When AsSF [P212121] is calculated with r²SCAN+rVV10, the net spin moment is 0.0 μB/atom.
When Ba3MgTe2S3 [P63/m, No. 176] is calculated with r²SCAN+rVV10, the elastic shear modulus is 8 GPa and the E-modulus is 23 GPa.
We ran r²SCAN+rVV10 on Ca3YCoHf6Ti5O28 [P1, No. 1] and found that its net spin moment is 0.0 μB/atom.
When Ba2SnSbO6 [R3m, No. 160] is calculated with r²SCAN+rVV10, the ρ_calc is 6.96 g cm⁻³, the energy relative to the most stable decomposition products is 26 meV atom⁻¹, the cohesive energy Ec is 5.19 eV/atom and the total density of states (TDOS) at EF is 0.03 per eV per atom.
We ran r²SCAN+U on NaCaFe6Ti7TaO24 [R3, No. 146] and found that its formation energy is -2.7 eV/atom.
We ran r²SCAN+U on NaPb2Mn2V3O12 [I41/acd] and found that its net spin moment is 0.0 μB/atom.
We ran r2SCAN on Ca4HoO(BO3)3 [Cm, No. 8] and found that its elastic shear modulus is 45 GPa and its E-modulus is 120 GPa.
When a PaB12(11-22) slab [P63/mmc, No. 194] is calculated with r2SCAN, the surface formation energy is 2.5 J m⁻².
When HfMo2O8 [P213] is calculated with r2SCAN, the elastic shear modulus is 32 GPa and the E-modulus is 87 GPa.
When a Na4Pt2O(101) slab [I4/mmm, No. 139] is calculated with r2SCAN, the surface formation energy is 0.5 J m⁻².
We ran HSE06, of the electrons alone, at long wavelengths on Cs2Sn5Si3B16N16F24 [P1] and found that its refractive index (RI) is 1.557 and its optical birefringence is 0.230.
We ran r²SCAN+U on AgFePt2O6 [C2/m, No. 12] and found that its formation energy is -0.8 eV/atom.
We ran r2SCAN on Cu5Si [P-62m, No. 189] and found that its a* − b* is -17.
When Be3CoS4 [Pmn21] is calculated with r2SCAN, the largest atomic magnetic moment is 2.34 μB, the μ_0M_s is 0.00 T and the energy by which FM order is favored over the best competing order is -14 meV per magnetic atom.
When NaNbO2 [P63/mmc, No. 194] is calculated with HSE06, the computed Eg is 2.3 eV.
We ran r²SCAN+rVV10 on In2Sn [P-3m1] and found that its signed spin polarisation of the current (majority +, minority −) is 0.00 %, its RMS Fermi velocity vF,rms is 14.70 10⁵ m/s, its minimum plasma frequency over all directions is 9.74 eV, its ρ0λ is 7.3 10⁻¹⁶ Ω m², its (ρλ)_min (best transport axis) is 7.0 10⁻¹⁶ Ω m² and its ρλ along the worst axis is 7.9 10⁻¹⁶ Ω m².
When In4S3 [Pnnm, No. 58] is calculated with HSE06, the mean atomic volume is 26 Å³ per atom.
We ran r²SCAN, for the best-conducting or the mean polarisation on Y7In3N2 [Cmmm, No. 65] (remark: above a zero of ε1 at 0.43 eV that is too damped to count) and found that its lowest plasmon energy (best-conducting or mean polarization) is 8.41 eV.
We ran r2SCAN on a Zr4S5(001) slab [C2/m, No. 12] and found that its surface formation energy is 0.5 J m⁻².
When LiNiO2 [C2/m, No. 12] is calculated with r²SCAN+U, the largest atomic magnetic moment is 0.96 μB, the μ_0M_s is 0.00 T and the energy by which FM order is favored over the best competing order is -39 meV per magnetic atom.
We ran Meep, on r²SCAN+rVV10 on Hg2Ta3Se6 [R3m] and found that its photomask dense-line image contrast is 95.2 % and its best focus (BF) difference between two pitches on the photomask is 6.1 nm.
When Al2CS [P-3m1] is calculated with HSE06, the computed minimum direct band gap is 4.13 eV, the ρ_calc is 2.45 g cm⁻³ and the energy relative to the most stable decomposition products is -39 meV atom⁻¹.
We ran r2SCAN on Zn2PbN [P63/mmc, No. 194] and found that its ρ_calc is 8.97 g cm⁻³, its energy relative to the most stable decomposition products is 230 meV atom⁻¹, its cohesive energy Ec is 2.43 eV/atom and its total density of states (TDOS) at EF is 0.33 per eV per atom.
When CsAlSb4 [Pnma] (temperature: 300) is calculated with Boltzmann equation in r²SCAN+rVV10, the directionally averaged lattice thermal conductivity κL at 300 K from the r2SCAN phonon BTE is 1.59 W/m·K, the smallest eigenvalue of the κL tensor at 300 K (r2SCAN-BTE) is 0.73 W/m·K, the ratio of largest to smallest principal lattice thermal conductivity at 300 K from the phonon Boltzmann equation at the r²SCAN level is 4.44, the average phonon linewidth-to-frequency ratio at 300 K from the Boltzmann transport equation with r2SCAN is 0.98 % and the off-diagonal fraction κOD/κL at 300 K (BTE, r2SCAN) is 4.89 %.